compound & space group & case & experiment & method & remark & result \\
\hline
Ba$_2$H$_2$Te & P$\bar{3}$m1 & - & - & r2SCAN meta-GGA & - & formation energy -1.17 eV per atom \\
K$_3$La$_2$InO$_6$ & C2/m & - & - & r2SCAN meta-GGA & - & formation energy -2.47 eV per atom \\
CsBa$_2$Br$_5$ & P2$_1$/c & - & - & r2SCAN+rVV10 & - & net magnetic moment 0.00 μB per atom \\
Cu on Ir(111) at 110 °C & - & - & - & VASP (RPBE) & - & d-band centre -2.10 eV; lowest exchange energy with the second layer 0.69 eV; M-CO stretch of atop CO 399 cm⁻¹; CO coverage 0.007 ML \\
+1% strained Si(111) with a mixed 2:1 F/SiH$_3$ termination & - & - & - & VASP (PBE) & - & grafting energy -0.600 eV per site; ionisation potential 5.39 eV; electron affinity 4.88 eV \\
sodium yttrium oxide (NaYO$_2$) & R$\bar{3}$m & - & - & r2SCAN meta-GGA & - & electronic permittivity by r2SCAN 3.35 \\
(11$\bar{2}$0)-oriented EuGe2-type strontium digermanide surface & - & - & - & DFT (PBE) & - & surface energy 0.57 J/m² \\
Ag$_3$Bi$_5$I$_{12}$ & R3 & - & - & r2SCAN meta-GGA & - & density 5.74 g/cm³; energy above competing phases 40 meV/atom; cohesive energy 2.14 eV/atom \\
samarium vanadate (SmVO$_4$) & I4$_1$/a & - & - & r2SCAN meta-GGA & 4f moments left out & net magnetic moment 0.00 μB per atom \\
4-fold coordinated vacancy with a neighboring Al atom in HfO$_2$ at a relative chemical potential Δμ(O) of −2 eV & - & - & - & HSE06 hybrid DFT & - & depth of the first electron 1.69 eV; relaxation energy of the first electron 1.42 eV; optical depth of the first electron 3.11 eV \\
ZnBe2O3 & Cc & - & - & GW (G₀W₀@r2SCAN) & - & calculated band gap 6.59 eV \\
PdCuZn$_2$ & Fm$\bar{3}$m & - & - & r2SCAN meta-GGA & - & density 9.39 g/cm³; energy above competing phases 25 meV/atom; cohesive energy 3.06 eV/atom; states at Fermi level 0.30 per eV per atom \\
Ag$_2$ZrCl$_6$ & P$\bar{3}$1m & - & - & DFT (PBEsol) & - & formation energy -1.23 eV per atom \\
KRh2Pb2 & I4/mmm & (001) surface & - & DFT (PBE) & - & work function 1.53 eV \\
AlN: AlN with 1 O and 2 Si added, and 2 Al removed, in charge state −2, structure 33f1de & - & - & - & r2SCAN meta-GGA & - & energy from the start -2.48 eV \\
(100)-oriented Ca$_3$Pb surface & Pm$\bar{3}$m & - & - & DFT (PBE) & - & surface energy 0.68 J/m² \\
HfTl & P-3m1 & - & - & r2SCAN meta-GGA & - & net magnetic moment 0.00 μB per atom \\
LaRh$_3$B$_2$ & P6/mmm & - & - & r2SCAN meta-GGA & - & formation energy -0.72 eV per atom \\
Th2Au & I4/mcm & - & - & DFT (PBE) & - & density 13.03 g/cm³; energy above competing phases -10 meV/atom; cohesive energy 5.64 eV/atom; states at Fermi level 1.33 per eV per atom \\
crystal of WS$_2$ grown at anion share 0.85 and a temperature of 1100 °C, with niobium doping of 10^20.5 per cm³ & - & - & - & our DFT code (r2SCAN) & - & log10 of the holes per cm³ 20.50; supersaturation -0.283 eV \\
cadmium bromide (CdBr$_2$) & R$\bar{3}$m & - & - & HSE06+D3 & - & net magnetic moment 0.00 μB per atom \\
vacancy-ordered double perovskite potassium hexachlorotitanate & - & - & density 2.4 g/cm³ (298 K) & r2SCAN+rVV10 & - & density 2.48 g/cm³; energy above competing phases -80 meV/atom; cohesive energy 3.78 eV/atom \\
Th4Ni4Sn4H & R3m & no spin & - & r2SCAN meta-GGA & - & formation energy -0.65 eV per atom \\
TlAg$_6$Te$_4$ & I4/mmm & - & - & r2SCAN+rVV10 & - & net magnetic moment 0.00 μB per atom \\